{"formula": "NiCu₂Al₃", "sg": "P3̄m1", "xc": "HSE06", "remark": "doubtful: it includes the strain energy of another functional's geometry", "formation energy per atom [eV atom⁻¹]": -0.4}
{"formula": "Cu₂CoSiSe₄", "sg": "I4̄2m", "xc": "PBEsol", "N(E) within ~0.4 eV of EF [states/eV per atom]": 0.434, "largest on-site spin moment [Bohr magnetons]": 1.903}
{"formula": "A15 Nb3Ge", "sg": "Pm-3n", "xc": "HISS+SOC", "theoretical band gap [eV]": 0.0, "expt.": "band gap 0 eV (A15, a metal, no gap)"}
{"formula": "Cu₂ZnIn₂Se₅", "sg": "Cm", "xc": "optPBE-vdW", "cell volume per atom [Å3/atom]": 26}
{"formula": "BaRhO₆I", "sg": "P312", "xc": "PBEsol+DMFT", "theoretical band gap [eV]": 2.3}
{"formula": "Al₃P₂As", "sg": "I4̄m2", "xc": "PET-OMAD-S+D3(BJ) (machine-learned potential)", "elastic modulus C44 [GPa]": 52.87, "Poisson's ratio νH in the Hill approximation": 0.291, "empirical Vickers hardness estimate [GPa]": 6.019, "vL (polycrystal) [km/s]": 6.812, "polycrystalline shear wave velocity [km/s]": 3.699, "elastic Debye temperature θD [K]": 447.5}
{"formula": "Sc₂Se₂Te", "sg": "Immm", "case": "biaxially strained by +1% in the (100) plane", "xc": "TASK", "theoretical Eg (direct) [eV]": 1.938}
{"formula": "CaFe₂Si₂", "sg": "I4/mmm", "xc": "PBEsol", "N(E) within ~0.2 eV of EF [states/eV per atom]": 0.832, "degree of spin polarisation around EF [%]": -43.35, "largest on-site spin moment [Bohr magnetons]": 0.731}